DFT results

Q: What does HSE06 + one-dimensional multiphonon theory give for the Ga_i defect in gallium nitride (total magnetic moment 0 μB for q = +3 and 1 μB for q = +2) (remark: from an extrapolated curve; near or past the s-wave limit, so it only shows fast capture; such values missed their lab check badly, and real capture can be far faster)?
A: The electron-capture cross section of the +3 charge state at 300 K, direct multiphonon process is 1.4e-12 cm², the electron-capture cross section of the +3 charge state at 150 K, direct multiphonon process is 1.8e-12 cm², the electron-capture cross section of the +3 charge state at 450 K, direct multiphonon process is 1.3e-12 cm², the electron capture coefficient Cn at 300 K by direct multiphonon capture, initial charge state +3 is 3.7e-05 cm³/s and the apparent activation energy for thermally activated electron capture, from σn(T) near 300 K, capture at charge +3 is -0.01 eV.

Q: What does r2SCAN + one-dimensional multiphonon theory with HSE06 coupling give for the As_N defect in β-silicon nitride (No. 176) (N sublattice position coordinated by 3 Si atoms, mean separation 1.74 Å, total spin magnetization 1 μB (charge state -1), 0 μB (charge state -2), metastable state of the -2 defect) (remark: one charge is never the lowest (negative U); such values missed their lab check badly, and real capture can be far faster)?
A: The electron-capture cross section of the -1 charge state at 300 K, direct multiphonon process is 3e-20 cm².

Task: estimate the HISS + one-dimensional multiphonon theory with HSE06 coupling result for Lu on Hf's site in HfO2 (Pca21) (net spin 1 μB at charge 0 and 0 μB at charge -1) (remark: the same atoms are lower as another defect; the carrier changes its orbital on the way; from an extrapolated curve; near or past the s-wave limit, so it only shows fast capture; such values missed their lab check badly, and real capture can be far faster).
Answer: direct multiphonon hole capture cross-section at 300 K, charge state -1 2.8e-13 cm²

Q: What does HSE06 + one-dimensional multiphonon theory give for the B_i defect in 4H-silicon carbide (net spin moment: 0 μB for charge +1, 1 μB for charge 0, metastable defect configuration for charge +1) (remark: one charge is never the lowest (negative U); other routes probably dominate; such values missed their lab check badly, and real capture can be far faster)?
A: The electron-capture cross section of the +1 charge state at 300 K, direct multiphonon process is 5.1e-17 cm², the electron-capture cross section of the +1 charge state at 150 K, direct multiphonon process is 7.1e-17 cm², the electron-capture cross section of the +1 charge state at 450 K, direct multiphonon process is 5.5e-17 cm², the electron capture coefficient Cn at 300 K by direct multiphonon capture, initial charge state +1 is 1e-09 cm³/s and the apparent activation energy for thermally activated electron capture, from σn(T) near 300 K, capture at charge +1 is 0.00 eV.